HSE06+D3(BJ)-ATM run on Al1 In3 N6 Sc2 in Cm (remark: doubtful: it includes the strain energy of another functional's geometry) finished: energy relative to the composition-weighted average of ScInN2 and AlInN2 in their R3m forms = -1.289 meV atom⁻¹